When intermetallic Ga₄Sn₃Pb (I4̄2m) is calculated with revPBE+D3(BJ) (remark: doubtful), the D(E) averaged from about 0.2 eV below to about 0.2 eV above EF is 0.490 states/eV per atom. When Sr₂NbZrO₆ (strontium niobium zirconium oxide) (P4/mmm) is calculated with DFT-PBE, the D(E) averaged from about 0.2 eV below to about 0.2 eV above EF is 0.216 states/eV per atom.